When the (11-20) surface of BaSrSbI [R3m] (9.8 Å film) is calculated with HSE06, the surface energy is 0.50 J/m2.
When a (100) film of Ni2InSn2 (about 9 Å thick ({100} on the underlying tetragonal axes), with Bi for the outermost Sn) is calculated with WC, the work function is 3.93 eV.
We ran HSE06 on barium gallate (BaGa2O4) [Cc] and found that its calculated widest gap near the Fermi level is 4.663 eV and its calculated gap between filled and empty levels is 4.663 eV.
When a 2D sheet of Mn2S6Ti [C2/m] (2 layers) is calculated with PBEsol+DMFT, the largest lasting moment of a d shell in the paramagnet is 3.139 μB and the largest instantaneous moment of a d shell is 3.377 μB.
When Ag substituting for Pt (10-fold site) in Pt2ScY [P2_1/m] (1 in 16) is calculated with OFR2 (remark: doubtful: it includes the strain energy of another functional's geometry), the substitution energy is 1.93 eV.
We ran DSH on a neutral Mg vacancy defect in Ga2MgN4Sn [Pm] (32-atom cell) and found that its calculated widest gap near the Fermi level is 1.286 eV, its calculated gap between filled and empty levels is 1.286 eV, its net spin moment of the cell is 2 μB and its largest spin moment on one atom is 0.728 μB.
When the (110) AgCaSr surface [C2/m] (4.0 Å film) is calculated with HISS (remark: doubtful: it includes the strain energy of another functional's geometry), the surface energy is 0.58 J/m2.
When the (100) surface of RbLiCl2 [Cmcm] (8.2 Å film) is calculated with HSE06, the calculated smallest direct gap is 5.885 eV.
We ran r2SCAN on Au substituting for Ag (site 3 of 3) in AgCo [P-3m1] (4.17% Au) and found that its density of states within about 0.4 eV of the Fermi level is 0.676 states/eV per atom, its spin polarisation near the Fermi level is -58.51 %, its net spin moment of the cell is 45.28 μB and its largest spin moment on one atom is 2.014 μB.
When Ga substituting for Ge in Co2Ge2Lu [I4/mmm] (1 in 10) is calculated with optPBE-vdW, the substitution energy is 0.26 eV.
We ran r2SCAN on Sn substituting for Ge in CuGeInO4 [Cc] (1 in 4) and found that its substitution energy is 1.06 eV.
When N substituting for O (site 1 of 2) in CsK2YbP2O8 [P-3m1] (1 in 16) is calculated with MACE-MPA-0 (machine-learned potential), the substitution energy is 4.64 eV.
When the (100) CaCuMg surface [Pbcm] (17.1 Å film) is calculated with HSE06, the calculated band gap is 0.00 eV.
We ran r²SCAN+SOC on the (110) Mo9W surface [P4/mmm] (8.9 Å film) (remark: doubtful: it includes the strain energy of another functional's geometry) and found that its surface energy is 3.09 J/m2.
When the (100) CoNiRu surface [C2/m] (20.9 Å film) is calculated with MACE-MPA-0 (machine-learned potential), the surface energy is 2.49 J/m2.
We ran HSE06 on a neutral interstitial Cu atom in AlH5K2 [P4/mmm] (32-atom cell) and found that its calculated widest gap near the Fermi level is 1.637 eV, its calculated gap between filled and empty levels is 0.356 eV, its net spin moment of the cell is 1 μB and its largest spin moment on one atom is 0.032 μB.